First-principles data

Crystal, Case, Method, Si–N(leaving group) distance [Å]
second intermediate in the aqueous cleavage of the Si-N bond of Si(SiH3)2(NH2)-NHSiH3 (a cluster model of silicon-rich nitride) by HF2⁻, "3 further explicit waters, etchant at 1 mol/L, associative path; at this point: adduct", B3LYP-D4/C-PCM, 1.862